Simulation summary

| Compound | Space group | System | Theory | Remark | Result | experiment |
|---|---|---|---|---|---|---|
| zinc-blende BP | F-43m | - | DFT (r2SCAN) | - | directionally averaged hole effective mass (harmonic mean) 0.263 m_0 | - |
| Si₅GeN₈ | Pm, #6 | - | DFT-PBEsol | - | directionally averaged hole effective mass (harmonic mean) 1.072 m_0 | - |
| SnPtS₄ | P3̄m1, #164 | biaxial ε∥ = +0.75%, (0001) plane | rVV10 | - | directionally averaged hole effective mass (harmonic mean) 1.150 m_0 | - |
| In4GaAlN6 | Cm | -1.2% uniaxial strain along [100] | DFT-PBEsol | - | directionally averaged hole effective mass (harmonic mean) 0.239 m_0; E_strained − E_unstrained 1.289 meV per atom; σ (uniaxial, tension positive) -2.297 GPa | - |
| rock-salt SrSe | Fm3̄m, #225 | - | DFT (r2SCAN) | - | directionally averaged hole effective mass (harmonic mean) 0.469 m_0 | - |
| KBaTiBiO₆ | F4̄3m, #216 | at 12 GPa | revPBE | - | directionally averaged hole effective mass (harmonic mean) 1.249 m_0 | - |
| TiO₂ | P3₂21, #154 | under uniaxial strain of +0.8% in the [11̄00] direction | DFT-PBEsol | doubtful | directionally averaged hole effective mass (harmonic mean) 1.685 m_0 | unstrained TiO2 (anatase, I41/amd): hole mass 0.8 m_e (298 K) |
| TiSiC₂ | R3m, #160 | under uniaxial strain of -0.8% in the [0001] direction | r2SCAN+D3(BJ)-ATM | - | directionally averaged hole effective mass (harmonic mean) 1.344 m_0; E_strained − E_unstrained 0.817 meV per atom; σ (uniaxial, tension positive) -2.807 GPa | - |